| crystal | space group | method | volume [Å³/atom] |
|---|---|---|---|
| ScTi2Mn3 | P4/mmm | SevenNet-l3i5 (machine-learned potential) | 14.3 |